Relaxed structures from a DFT study of the reaction WO2Cl2* → WOCl2* + O* on Si-terminated tetragonal WSi2(112) precovered with 8.0 Cl per nm²

They can include metastable forms and reference structures, such as a clean host or a free molecule. Learned potentials proposed many of the starting structures, and made any amorphous part.

A slab (Cl10Si60W24), relaxed in rev-vdW-DF2 with the first 48 atoms held:
94
Lattice="12.8777 0 0 -3.2607 9.6582 0 0 0 25" pbc="T T F"
Si 3.079 3.092 6
Si 9.518 3.092 6
Si -0.154 6.311 6
Si 6.285 6.311 6
Si 3.051 9.531 6
Si 9.49 9.531 6
Si 5.51 2.3 6.67
Si 11.949 2.3 6.67
Si 2.276 5.519 6.67
Si 8.715 5.519 6.67
Si -0.957 8.739 6.67
Si 5.482 8.739 6.67
W 1.479 1.485 7.322
W 7.918 1.485 7.322
W 4.685 4.705 7.322
W 11.124 4.705 7.322
W 1.451 7.924 7.322
W 7.89 7.924 7.322
Si 3.887 0.671 7.973
Si 10.326 0.671 7.973
Si 0.654 3.89 7.973
Si 7.093 3.89 7.973
Si 3.86 7.109 7.973
Si 10.299 7.109 7.973
Si 3.085 3.098 8.643
Si 9.524 3.098 8.643
Si -0.148 6.317 8.643
Si 6.29 6.317 8.643
Si 3.057 9.537 8.643
Si 9.496 9.537 8.643
W 5.493 2.283 9.294
W 11.932 2.283 9.294
W 2.26 5.503 9.294
W 8.699 5.503 9.294
W -0.973 8.722 9.294
W 5.465 8.722 9.294
Si 1.462 1.468 9.946
Si 7.901 1.468 9.946
Si 4.668 4.688 9.946
Si 11.107 4.688 9.946
Si 1.435 7.907 9.946
Si 7.874 7.907 9.946
Si 3.893 0.676 10.616
Si 10.332 0.676 10.616
Si 0.66 3.896 10.616
Si 7.099 3.896 10.616
Si 3.866 7.115 10.616
Si 10.304 7.115 10.616
W 9.514 3.085 11.241
W -0.17 6.3 11.196
W 6.283 6.311 11.235
W 9.466 9.511 11.23
W 3.07 3.099 11.252
W 3.062 9.523 11.302
Si 2.236 5.537 11.827
Si 5.511 2.293 11.874
Si 8.745 5.527 11.891
Si 11.936 2.279 12.016
Si -0.978 8.744 12.013
Si 5.488 8.734 12.01
Si 7.949 1.502 12.73
Si 4.666 4.677 12.696
Si 1.419 1.452 12.792
Si 11.092 4.655 12.797
Si 1.413 7.936 12.794
Si 7.884 7.94 12.773
W 7.093 3.94 13.117
W 3.922 0.736 13.171
W 0.714 3.972 13.177
W 3.881 7.073 13.17
W 10.347 7.114 13.233
W 10.378 0.737 13.291
Si -0.122 6.309 13.734
Si 3.06 3.063 13.812
Si 6.226 6.3 13.807
Si 6.237 0.066 13.87
Si 9.396 3.149 13.862
Si 9.547 9.536 13.864
Si 2.381 5.511 14.283
Si 5.407 2.6 14.492
Si 8.522 5.797 14.509
Si 4.293 8.331 15.206
Si 11.231 1.827 15.464
Cl -0.015 3.288 15.481
Si -1.497 7.76 15.454
Cl 6.195 9.303 15.501
Cl -0.242 9.642 15.479
Cl 0.186 6.564 16.375
Cl 5.394 2.522 16.582
Cl 9.796 2.933 16.619
Cl 8.091 5.732 16.562
Cl 11.998 0.755 17.079
Cl 3.695 8.083 17.152
Cl -2.388 7.918 17.311
